Simulation summary

Formula	Space group	Functional	Bulk modulus [GPa]
trigonal ZnGaIr₄Te₄	P3̄m1	DFT (r2SCAN)	45